Simulation summary

| Compound | System | Theory | Remark | Thermodynamic threshold (T = 0 K) [eV] |
|---|---|---|---|---|
| the gas-phase dissociative electron attachment e⁻ + GaMe3(PMe3) → GaMe2(PMe3) + CH3⁻ | - | ωB97M-V//ωB97X-D3(BJ) | not checked against measurements | 3.22 |
| gas-phase dissociative electron attachment e⁻ + BCl2(NEtMe) → BCl(NEtMe) + Cl⁻ | - | ωB97M-V//ωB97X-D3(BJ) | not checked against measurements | 1.67 |
| electron-impact fragmentation of YO(OH) gas into the cation Y(OH)⁺ and the atomic anion O⁻ | - | CCSD(T)//ωB97X-D3(BJ) | not checked against measurements | 10.82 |
| gas-phase dissociative electron attachment e⁻ + Sn(SiMe3)Cl3 → Sn(SiMe3)Cl2⁻ + Cl | - | r2SCAN-D4//ωB97X-D3(BJ) | not checked against measurements | 1.01 |
| gas-phase EI fragmentation pathway CH2Cl2 + e⁻ → CHCl2 + H⁺ + 2e⁻ | - | PBE0-D3(BJ)//ωB97X-D3(BJ) | - | 17.50 |
| gas-phase dissociative electron attachment e⁻ + Ir(acac)(CO) → Ir(CO)⁻ + acac | acac: acetylacetonato | r2SCAN-D4//ωB97X-D3(BJ) | not checked against measurements | 2.45 |
| gas-phase ion-pair formation e⁻ + SnMe(CF3) → Sn(CF3)⁺ + CH3⁻ + e⁻ | - | ωB97M-V//ωB97X-D3(BJ) | not checked against measurements | 10.07 |
| gas-phase ion-pair formation e⁻ + SnHEt2 → SnEt2⁺ + H⁻ + e⁻ | - | r2SCAN-D4//ωB97X-D3(BJ) | not checked against measurements | 8.63 |
| gas-phase dissociative electron attachment e⁻ + PH2(NEtMe) → PH2 + NEtMe⁻ | - | CCSD(T)//ωB97X-D3(BJ) | not checked against measurements | 2.15 |
| gas-phase ion-pair formation e⁻ + TiCp2Me2 → TiCpMe2⁺ + Cp⁻ + e⁻ | - | B2GP-PLYP-D3(BJ)//ωB97X-D3(BJ) | not checked against measurements | 8.28 |
| gas-phase dissociative ionization e⁻ + SnH3(NHMe) → SnH3⁺ + NHMe + 2 e⁻ | - | B2GP-PLYP-D3(BJ)//ωB97X-D3(BJ) | not checked against measurements | 10.38 |
| the gas-phase dissociative ionization e⁻ + GeEtCl → GeEt + Cl⁺ + 2 e⁻ | - | PBE0-D3(BJ)//ωB97X-D3(BJ) | not checked against measurements | 17.13 |